First-principles data

hydroxylated α-Al2O3 (0001) facet with bridge-bonded OH at a surface concentration of 15.3/nm², Co atom (in C5H5Co; bonded to 5 C, and to 3 O of the surface) of the adsorbed product of the step O-H* + CoCp2 → O-Co(C5H5)* + CpH, surface coverage 0.73 nm⁻² / PBEsol ΔSCF on r2SCAN+rVV10 geometries (remark: not checked against measurements; the program warned about the relaxation's electronic state; the product may have lower forms; less sure, as electrons probably drifted into a level that the hole pulls down; about the mean of a spin-split line; functionals disagree widely; less sure for a transition metal in a compound) / Co 2p3/2 CLS vs. Co bonded to 7 C in the free CoCp(CO)2 molecule: -2.87 eV
pristine Co(0001), surface Co atom (bonded to 9 Co, and to C of the adsorbate; level with the adsorbate-free surface's top heavy atom) beside intact adsorbed PhSH, surface coverage 1.19 nm⁻² / r2SCAN ΔSCF on r2SCAN+rVV10 geometries (remark: its lab check passed, but had no case like this; at best metastable, as a reacted form is lower; about the mean of a spin-split line) / E_B(Co 2p3/2) − E_B(substrate Co 2p3/2): -0.11 eV / initial-state contribution to the substrate-referenced cobalt 2p3/2 binding-energy shift: -0.08 eV / Co 2p3/2 core-level shift from the substrate line (final-state part only): -0.03 eV